Simulation summary

When Cd4 Mg1 S8 Zn3 (Cm) is calculated with SevenNet-l3i5 (machine-learned potential), the incompressibility is 58 GPa.
When Hf3Nb3SnSi (R-3) is calculated with MACE-MPA-0 (machine-learned potential), the incompressibility is 136 GPa.
We ran DFT (PBEsol) on F3 Pb1 (Fm-3m) and found that its incompressibility is 51 GPa.
We ran PET-OMAD-S (machine-learned potential) on Ga6 Ir4 Y1 (I-42m) and found that its incompressibility is 151 GPa.
When Cd4 Mg1 Se5 (I-4) is calculated with DFT (PBEsol), the incompressibility is 51 GPa.
We ran EAM (force field) on Au1 Fe1 Pt2 (R-3m) and found that its incompressibility is 211 GPa.
We ran MACE-MPA-0 (machine-learned potential) on Al1 As1 Ge1 Sr2 (P21/m) and found that its incompressibility is 33 GPa.
When Cu2 Hf1 S4 Zn1 (P-42m) is calculated with SevenNet-0 (machine-learned potential), the incompressibility is 71 GPa.
We ran SevenNet-l3i5 (machine-learned potential) on Bi1 Cd1 O3 (R3) and found that its incompressibility is 94 GPa.
We ran PET-OMAD-S (machine-learned potential) on Ge2 Ir1 (Fm-3m) and found that its incompressibility is 161 GPa.
We ran PET-OMat-S (machine-learned potential) on Ir1 W3 (Pm-3n) and found that its incompressibility is 289 GPa.
We ran EAM (force field) on Pd1 Ti5 (P2/m) and found that its incompressibility is 126 GPa.